| compound | system | method | remark | result |
|---|---|---|---|---|
| Si diffusing along the Ir(111)/TiN(111) CSL interface (Ti termination) | 16:13 lattice match, 13.9° rotation, strains of 0.8% and 0.8% in TiN | r²SCAN | this method missed its lab check; an idealized interface; metastable, as the host can rebuild around the defect | diffusion activation energy along [-101], including any defect formation 3.01 eV; diffusion activation energy along [1-21], including any defect formation 3.01 eV; minimum activation energy over directions, referenced to bulk diffusion -0.20 eV; effective boundary activation energy with segregation, Qgb + E_seg, minus the bulk activation energy (lowest-Q direction) -0.28 eV |
| H diffusion along the coincidence interface of Mo(110) with N-terminated wurtzite AlN(000-1) | 6:5 lattice match, 19.5° rotation, strains of 1.4% and -0.6% in AlN | RPBE | the same calculation in r2SCAN missed its lab check; an idealized interface | diffusion activation energy along [-111], including any defect formation 0.67 eV; diffusion activation energy along [1-12], including any defect formation 0.67 eV; minimum activation energy over directions, referenced to bulk diffusion 0.51 eV; effective boundary activation energy with segregation, Qgb + E_seg, minus the bulk activation energy (lowest-Q direction) -0.01 eV |
| N diffusion along the Σ5 (001) twist grain boundary in bcc Mo | - | GGA-PBEsol | the same calculation in r2SCAN missed its lab check | diffusion activation energy along [310], including any defect formation 1.71 eV; diffusion activation energy along [-130], including any defect formation 1.71 eV; minimum activation energy over directions, referenced to bulk diffusion 0.92 eV; effective boundary activation energy with segregation, Qgb + E_seg, minus the bulk activation energy (lowest-Q direction) -1.69 eV |
| O diffusion along the coincidence interface of Mo(110) with N-terminated WC-type TaN(0001) | 15:14 lattice match, 0.4° rotation, strains of 1.4% and -0.7% in TaN | GGA-PBEsol | the same calculation in r2SCAN missed its lab check; an idealized interface; metastable, as the host can rebuild around the defect | diffusion activation energy along [-111], including any defect formation 2.09 eV; diffusion activation energy along [1-12], including any defect formation 1.93 eV |
| Th diffusion in fcc Ir (bulk) | - | GGA-PBEsol | the same calculation in r2SCAN missed its lab check | Q (formation + migration) 3.38 eV |
| Zn diffusion along the Σ13 (320)[001] symmetric tilt grain boundary in fcc Cu | - | GGA-PBEsol | the same calculation in r2SCAN missed its lab check | diffusion activation energy along [001], including any defect formation 0.86 eV; diffusion activation energy along [2-30], including any defect formation 1.53 eV |
| diffusive transport of fluorine along the Σ5[001](310) symmetric tilt GB in tungsten (bcc) | - | GGA-PBEsol | the same calculation in r2SCAN missed its lab check | diffusion activation energy along [001], including any defect formation 0.61 eV; diffusion activation energy along [1-30], including any defect formation 1.39 eV; minimum activation energy over directions, referenced to bulk diffusion -0.43 eV; effective boundary activation energy with segregation, Qgb + E_seg, minus the bulk activation energy (lowest-Q direction) -3.20 eV |
| Zn diffusion along the coincidence interface of Cu(111) with C-terminated 3C-SiC(-1-1-1) | matched at 13:9 surface cells, rotated by 13.9°, SiC strained by -1.4% and -1.4% | r²SCAN | this method missed its lab check; an idealized interface | diffusion activation energy along [-101], including any defect formation 1.06 eV; diffusion activation energy along [1-21], including any defect formation 1.06 eV; minimum activation energy over directions, referenced to bulk diffusion -0.85 eV; effective boundary activation energy with segregation, Qgb + E_seg, minus the bulk activation energy (lowest-Q direction) -0.92 eV |
| Ti diffusing along the Σ7 (321) grain boundary with symmetric tilt about [-111] in face-centred cubic Rh | - | r²SCAN | this method missed its lab check | diffusion activation energy along [-111], including any defect formation 1.93 eV; diffusion activation energy along [1-45], including any defect formation 2.02 eV; minimum activation energy over directions, referenced to bulk diffusion -1.79 eV; effective boundary activation energy with segregation, Qgb + E_seg, minus the bulk activation energy (lowest-Q direction) -1.82 eV |
| Sc diffusing along the Rh(111)/TiN(111) CSL interface (Ti termination) | 16:13 lattice match, 13.9° rotation, strains of -0.4% and -0.4% in TiN | r²SCAN | this method missed its lab check; an idealized interface; metastable, as the host can rebuild around the defect | diffusion activation energy along [-101], including any defect formation 3.14 eV; diffusion activation energy along [1-21], including any defect formation 3.14 eV; minimum activation energy over directions, referenced to bulk diffusion -0.37 eV; effective boundary activation energy with segregation, Qgb + E_seg, minus the bulk activation energy (lowest-Q direction) -0.37 eV |
| F diffusion along the coincidence interface of Rh(111) with two sheets of graphene | 13 surface cells on 16 of graphene, rotated 13.9°, with graphene strained by -1.6% and -1.6% | r2SCAN+rVV10 | the same calculation in r2SCAN missed its lab check; an idealized interface | diffusion activation energy along [-101], including any defect formation 0.42 eV; diffusion activation energy along [1-21], including any defect formation 0.42 eV; minimum activation energy over directions, referenced to bulk diffusion -2.08 eV; effective boundary activation energy with segregation, Qgb + E_seg, minus the bulk activation energy (lowest-Q direction) -5.30 eV |
| W diffusion along the coincidence interface of Ru(0001) with Ti-terminated TiN(111) | matched at 16:13 surface cells, rotated by 13.9°, TiN strained by 0.3% and 0.3% | r²SCAN | this method missed its lab check; an idealized interface | diffusion activation energy along [2-1-10], including any defect formation 4.36 eV; diffusion activation energy along [01-10], including any defect formation 4.36 eV; minimum activation energy over directions, referenced to bulk diffusion -0.91 eV; effective boundary activation energy with segregation, Qgb + E_seg, minus the bulk activation energy (lowest-Q direction) -1.02 eV |